Computed values

hydroxylated α-Al2O3(0001), with 15.3 bridging OH per nm², then modified (added HF: 0.7 per nm²), recoil ejection of F from the surface, 9.583 eV F recoil perpendicular to and away from the surface, site 3.22 Å below the outermost atom, 2 F–Al surface bonds, cell area 1.37 nm², 0 K, one run
functional: r2SCAN molecular dynamics
restoring force on F at 5.55 fs: 2.67 eV/Å
restoring force on F at 11.52 fs: 2.40 eV/Å
restoring force on F at 16.9 fs: 1.89 eV/Å
restoring force on F at 23.86 fs: 1.49 eV/Å
restoring force on F at 30.07 fs: 1.21 eV/Å
restoring force on F at 37.98 fs: 0.82 eV/Å

rearranged form of fluorinated wurtzite ZnO(10-10), with F, recoil ejection of F from the surface, 7.238 eV F recoil perpendicular to and away from the surface, site 1.93 Å below the outermost atom, 3 F–Zn surface bonds, cell area 1.34 nm², 0 K, one run
functional: r2SCAN molecular dynamics
restoring force on F at 64.09 fs: 0.64 eV/Å
restoring force on F at 81.53 fs: 0.25 eV/Å